{"compound": "K2AgTaS4", "space_group": "Fddd", "system": "electrons", "method": "r2SCAN + spin-orbit coupling", "Seebeck coefficient at 900 K (doping 1e+18 per cm³) [μV/K]": -770, "Seebeck coefficient at 900 K (doping 1e+19 per cm³) [μV/K]": -572, "Seebeck coefficient at 900 K (doping 1e+20 per cm³) [μV/K]": -374, "Seebeck coefficient at 900 K (doping 1e+21 per cm³) [μV/K]": -178}
{"compound": "trigonal BaO6SnTe", "space_group": "P-31c", "method": "r2SCAN", "remark": "without LO-TO splitting", "highest zone-center phonon frequency [cm-1]": 691}
{"compound": "monoclinic potassium nitrite", "space_group": "Cm", "system": "p-type transport", "method": "r2SCAN + spin-orbit coupling", "Seebeck coefficient at 300 K (doping 1e+18 per cm³) [μV/K]": 726, "Seebeck coefficient at 300 K (doping 1e+19 per cm³) [μV/K]": 528, "Seebeck coefficient at 300 K (doping 1e+20 per cm³) [μV/K]": 331, "Seebeck coefficient at 300 K (doping 1e+21 per cm³) [μV/K]": 148}
{"compound": "orthorhombic MoNNa3O3", "space_group": "Pmn2_1", "method": "r2SCAN", "remark": "signs depend on the cell's orientation", "second-harmonic coefficient (d33) [pm/V]": 5.28, "second-harmonic coefficient (d32) [pm/V]": 1.72, "second-harmonic coefficient (d31) [pm/V]": 1.47}